Computed values

rev-vdW-DF2//r2SCAN+rVV10 run on bare (0001) face of ruthenium, reaction Ta(NtBu)(NMe2)3 → Ta(NtBu)(NMe2)2* + NMe2* (Ta(NtBu)(NMe2)3 = (tert-butylimido)tris(dimethylamido)tantalum), slab cell with a surface area of 1.01 nm² (remark: not checked against measurements) finished: ΔE_rxn (separated reactants → adsorbed products) = -3.65 eV
RPBE//rev-vdW-DF2 run on the reaction MoF5* + Si(CH3)3* → MoF4* + SiF(CH3)3* on Mo(110) (remark: this method puts whole depositions too far uphill) finished: energy of reaction with all species adsorbed separately = -0.50 eV